First-principles data

RPBE ΔSCF on r²SCAN+rVV10 geometries gives a Mo atom (in Cl3MoO; bonded to O and 3 Cl, and to O and Ru of the surface) of reacted MoOCl4 (split into Cl3MoO (on O and Ru) and Cl (on Ru)) on Ru(0001), with a quarter layer of O in hcp hollows (2×2) (coverage 0.99 per nm²) (remark: not checked against measurements; other products may be lower; less sure for a transition metal in a compound) a Mo 3d5/2 CLS after adding the surface's pre-adsorption work function (ref. Mo bonded to O and 4 Cl in MoOCl₄ gas) of -5.33 eV.
r²SCAN+rVV10//rev-vdW-DF2 gives NO/CoSi₂(111) adlayer system with Si termination (1.12 nm² surface supercell) (remark: not checked against measurements; the surface itself rearranges; at best metastable in rev-vdW-DF2) a mean adsorption energy per adsorbate at 8.1 per nm² (negative values mean binding) of -2.06 eV.
rev-vdW-DF2 gives the reaction AlH3I* → AlH3* + I* on Al-terminated Al3Ta(110) (remark: this method puts whole depositions too far uphill) a ΔE of reaction with adsorbates at infinite separation of -0.11 eV.
RPBE//rev-vdW-DF2 gives the reaction Mo((CH3)3CN)2Cl2* + BH2* → Mo((CH3)3CN)2Cl* + BH2Cl* on Mo(110) an ETS − EIS, with the reactants adsorbed separately as the initial state of 1.29 eV.
CCSD(T)//ωB97X-D3(BJ) gives the reaction RhCl(PF₃)(g) → RhCl(g) + PF₃(g) (remark: not checked against measurements; a ground state's spin is unsure) a dissociation energy at 0 K of 1.90 eV.
DFT (r2SCAN) gives Cu at the Hf position (Cu(Hf)) in baddeleyite-type HfO₂ (total spin moment of 1 μB in the -2 charge state and 0 μB in the -3 charge state) (remark: such energies were too low in their lab check) a vertical optical emission energy, conduction band to defect, charge -2 before capture of 0.15 eV and a vertical absorption energy for exciting an electron from the defect at charge -3 to the conduction band of 2.13 eV.
r²SCAN+rVV10 predicts that the reaction O-H* + HfI4 → O-HfI3* + HI at a full inhibitor layer of (dimethylamino)trimethylsilane (bound by SiMe3(NMe2) + H* → SiC3H9* + C2H7N; 2.8 per nm²), less one molecule per cell, on amorphous SiO₂ with 4.1 OH per 100 Å² of surface (1.45 nm² surface unit cell) (remark: one patch of a glass that a learned potential made; the slab has a lower form) has a Bader charge of the reacting O atom at the transition state of -1.46 e, a Bader charge of the reacting H atom at the transition state of 0.28 e, a Bader charge of the reacting Hf atom at the transition state of 2.22 e and a Bader charge of the reacting I atom at the transition state of -0.28 e.
PBE0-D3(BJ) predicts that the gas-phase reaction TiCp2(OMe)2 → TiCp2(OMe) + OMe has an initial-state Ti-O bond length for the ligand that is lost of 1.861 Å, a total Wiberg-Mayer bond order to the leaving ligand of 0.88, a relaxed force constant of the breaking bond of 241 N/m, a net charge on the dissociating ligand in the undissociated reactant from Bader analysis of -0.60 e and a vertical electronic dissociation energy (unrelaxed fragments) of 345 kJ/mol.
PBEsol ΔSCF on HSE06 geometries predicts that a Si atom (bonded to 3 O at 1.61 to 1.66 Å and 1 Si at 2.55 Å; 1.4 Å from the defect's centre; 2.8 Å into the amorphous SiO2 from the interface) at an O vacancy (charge 0; 3.8 Å into the amorphous SiO2 from the interface) in a stack of SiO₂/Si(111) interface (remark: atoms' shifts narrowly missed their lab check; one small model of the interface; the frozen core made Si's shifts 12% too large in test molecules; includes this model's interface dipole) has a Si 2p binding energy shift with respect to the average in the interior of defect-free silicon of 2.89 eV, an initial-state contribution to the Si 2p core-level shift relative to the mean line position inside the defect-free Si of 1.42 eV and a Si 2p final-state shift, referenced to the mean peak position in the interior of the pristine Si of 1.47 eV.
B2GP-PLYP-D3(BJ)//ωB97X-D3(BJ) predicts that the gas-phase dissociative electron attachment e⁻ + MoO2Cl(OiPr) → MoO2Cl + OiPr⁻ (remark: not checked against measurements) has a 0 K thermochemical threshold energy of 2.76 eV.
PBEsol with a finer k-mesh on r²SCAN+rVV10 geometries gives the TaC/Al₀.₆₇Sc₀.₃₃N/TaC stack in short circuit ((0001)-oriented wurtzite film, C-terminated (111) electrodes) (8 cation layers thick, ordered alloy with minority cations in zigzag chains, rock-salt TaC strained to match the film, abrupt interfaces, single domain) (remark: the same calculation in r2SCAN+rVV10 missed its lab check; includes any change in the interface's bonding) a ΔΦB for electrons (P away from electrode − P toward electrode) of -0.39 eV.
r²SCAN+rVV10 predicts that bis(tert-butylimido)bis(dimethylamido)molybdenum adsorbed on a full inhibitor layer of aniline (bound by aniline → C6H6N* + ½ H2; 2.0 per nm²) on clean (110) facet of W (1.48 nm² surface unit cell) (remark: not checked against measurements) has an adsorption energy for molecular (undissociated) adsorption, negative if favourable of -1.16 eV.
PBE0-D3(BJ)/SMD//B3LYP-D4 gives the oxidation of the Ge–Te bond in the GeTe cluster model GeH₂(OH)-TeGeH₃ by H₂O₂ in aqueous solution (stepwise oxidation mechanism, 3 additional explicit waters, etchant concentration 1 mol/L) (remark: this method missed its lab check) a ΔG(isolated reactants → TS4 with 2 H transfers) at 25 °C of -131.8 kJ/mol, a Gibbs energy of the fourth intermediate relative to the separated reactants (with the bond whole after the oxidant has split, 25 °C) of -145.7 kJ/mol, a Gibbs energy of the fifth transition state relative to the separated reactants (Ge-O forms, Ge-Te breaks and Te-O breaks, 25 °C) of -118.1 kJ/mol and a Gibbs free energy of the product complex relative to the separated reactants at 25 °C of -209.5 kJ/mol.
DD-PBE0 on HSE06 geometries gives interstitial N in BN (space group F-43m) (charge +1, spin 1, about D2d symmetry, nucleus: B with 4 N at 1.53 to 1.58 Å, 2.51 Å from the atom with the most spin, mean of 4 alike) a ¹¹B Fermi contact term A_iso of 0.86 MHz, an axial part b of the boron-11 hyperfine tensor (where A∥ = a + 2b) of 0.88 MHz, a ¹¹B quadrupolar coupling constant CQ of -0.44 MHz and a spin density integrated over the atom's Voronoi cell of 0.000 electrons.
transition-state theory on r²SCAN+rVV10 gives one Ar atom in Al₃O₃N in the amorphous state (within a ring of 6 Al, 2 N and 4 O at a single cell's bottleneck, centred 0.66 Å from the nearest atom of the undeformed glass, tightest contact 2.27 Å between Ar and Al) (remark: not checked against measurements; a learned potential made the glass; bonds of the glass change; uncertain by an order of magnitude or more; a real film may be far more permeable) a log₁₀[P/(mol m⁻¹ s⁻¹ Pa⁻¹)] (that cell, dilute gas, 25 °C) of -108.7, a log₁₀[P/(mol m⁻¹ s⁻¹ Pa⁻¹)] (that cell, dilute gas, 200 °C) of -73.6 and a log₁₀[P/(mol m⁻¹ s⁻¹ Pa⁻¹)] (that cell, dilute gas, 400 °C) of -55.8.
harmonic transition-state theory on RPBE//rev-vdW-DF2 predicts that the formation of SiCl₂N(C(CH₃)(NCH(CH₃)₂))(CH(CH₃)₂)* and Cl* from SiCl₃N(C(CH₃)(NCH(CH₃)₂))(CH(CH₃)₂)* on the NiSi(111) surface terminated by Ni and Si atoms has a log10 kb (s⁻¹ per site, unit coverages) at 300 °C of -10.7 and a log10 of the probability of reaction per surface impingement from the gas at 300 °C of -26.2.
ωB97X-D3(BJ) gives gaseous WBr5 a net dipole moment of 1.19 D.
DD-PBE0 gives F on O's site in amorphous In-Zn oxide (In:Zn = 1:2) (remark: a learned potential made the glass; not checked against measurements) a standard deviation over sites of the reaction energy for filling the O vacancy from ½F₂ (charge +2 when empty, +1 when filled, Fermi level at the CBM) of 0.65 eV.
DFT (r2SCAN) predicts that an ordered alloy with Al on 1 of 4 Ga sites in GaN (space group P6₃mc) (wurtzite, charge-neutral Ga₃AlN₄ cell, space group P3m1, Al occupying entire (0001) planes, (101̄0)[1̄21̄0] shear with all other stress components relaxed) has a deformation energy (21% strain in shear) of 162.9 meV atom⁻¹, a deformation energy (24.5% strain in shear) of 212.4 meV atom⁻¹, a deformation energy (28% strain in shear) of 263.6 meV atom⁻¹, a deformation energy (29.8% strain in shear) of 288.9 meV atom⁻¹ and a deformation energy (31.5% strain in shear) of 313.8 meV atom⁻¹.
DFT (r2SCAN) gives an ordered alloy with Y on 1 of 4 Al sites in AlN (space group P6₃mc) (wurtzite phase, neutral Al₃YN₄ cell with P3m1 symmetry, Y ordered in complete (0001) layers, under uniaxial tensile stress along [0001]) an E_strain at tensile strain ε = 15% of 213.1 meV atom⁻¹, an E_strain at tensile strain ε = 16.2% of 241.6 meV atom⁻¹ and an E_strain at tensile strain ε = 17.5% of 268.2 meV atom⁻¹.
RPBE//r²SCAN+rVV10 gives the reaction WOCl4 → WOCl3* + Cl* on pristine TiN(100) (1.16 nm² surface unit cell) (remark: r2SCAN+rVV10 missed its lab check on barriers) an ETS − EIS, with the adsorbed state as initial state (IS) of 0.71 eV and a ΔE‡ relative to the separated reactants of -1.86 eV.
rev-vdW-DF2 gives a missing Mo atom next to an adsorbed H atom in unsupported monolayer 2H-MoTe₂ (remark: such values missed their lab check) a double donor level (+2/+1) above Ev of -0.47 eV, a double donor level (+2/+1) below Ec of 1.58 eV and an ε(+2/+1) vs. vacuum of -5.55 eV.
hybrid DFT (HSE06) gives S-site Pt in free-standing 2H-MoS₂ single layer (remark: a hybrid suits the metal reservoir poorly; not checked against measurements) a formation energy when neutral (from fcc Pt and α-S) of 2.90 eV.
PBE0-D3(BJ)//ωB97X-D3(BJ) gives gas-phase CF₃CHO fragmenting into CF₃CO and atomic hydrogen (parent molecule: trifluoroacetaldehyde) (remark: not checked against measurements) a dissociation energy at 0 K of 3.79 eV.